{"formula": "(110) surface of tungsten carrying 8.0 F per nm² on the terrace", "case": "etch step *WOF2 + *F → WOF3(g) (the W is an adatom, and takes F from the terrace), surface unit cell of 1.13 nm²", "xc": "r²SCAN+rVV10", "remark": "the saddle may be that of another motion", "zero-point correction to the activation barrier [eV]": -0.02}